Simulation summary

Crystal & Symmetry & System & Method & Result \\
\hline
Nb & Im$\bar{3}$m, No. 229 & lithium diffusing interstitially & r²SCAN & Bader charge on Li in the most stable configuration 0.76 e; local magnetic moment on Li in the most stable configuration 0 μ_B; defect-induced volume change upon relaxation, lowest-energy state 15.0 Å^3; closest Li-Nb contact in the lowest-energy structure 2.16 Å \\
NbC & Fm$\bar{3}$m, No. 225 & Li$_\text{Nb}$ defect & r²SCAN & partial charge on lithium from Bader analysis 0.88 e; atomic magnetic moment of lithium 0 μ_B; relaxation volume -2.3 Å^3; shortest Li-C interatomic distance 2.27 Å \\